GeBi2Te4, v_Bi× center (site 1 of 2) in a sheet, supercell of 28 atoms at an in-plane biaxial strain of +1%
functional: vdW-DF-C09
remark: doubtful
vacuum work function: 5.42 eV